Simulation summary

crystal; case; method; remark; result
thermal Rh ALD (precursor: Rh(C2H4)2(acac), reactant: Zn(C2H5)2, substrate: Rh(111)); doses: 10 Pa for 2 s then 100 Pa for 10 s, with 5 s purges, acac: acetylacetonate; a mean-field microkinetic model on r2SCAN+rVV10//rev-vdW-DF2 (worse than guessing on published processes); "this model missed its lab check; the model has no sink for the precursor's carbon, so any that stays limits growth; saturation is unsure, as dense layers rebuild the surface; the slab's lower magnetic state isn't used; the cycles deposit an excess of the co-reactant's metal, with solid C favoured; the co-reactant alone keeps depositing its own metal; the outcome rests on a by-product's vapour pressure, which is very unsure"; "net GPC (Rh, 200 °C) 0.00 atoms/nm²; net GPC (Rh, 300 °C) 0.00 atoms/nm²; net GPC (Rh, 400 °C) 0.14 atoms/nm²"
RhSi growth on the Si-terminated (011) surface of MnP-type RhSi (lattice parameters b < a < c) by thermal ALD with (C5H5)Rh(CO)2 first and SiH3CH3 second; doses: 10 Pa for 2 s then 100 Pa for 10 s, with 5 s purges; a mean-field microkinetic model on r2SCAN+rVV10//rev-vdW-DF2 (worse than guessing on published processes); "this model missed its lab check; the model has no sink for the precursor's carbon, so any that stays limits growth; no growth of RhSi, with solid C favoured; that may be false, as this functional puts deposition too far uphill"; "net GPC (Rh, 100 °C) 0.00 atoms/nm²; net GPC (Si, 100 °C) 0.00 atoms/nm²; net GPC (Rh, 200 °C) 0.00 atoms/nm²; net GPC (Si, 200 °C) 0.00 atoms/nm²"